Computed values

1. BeAl2SiN4 (space group I-4), (112) surface: r2SCAN meta-GGA surface energy per unit area 3.0 J/m²
2. Sc5SiTe5 (space group C2/m): r2SCAN+rVV10 surface energy for the energetically favored orientation and termination 0.54 J/m², work function Φ for the most stable facet and termination 4.08 eV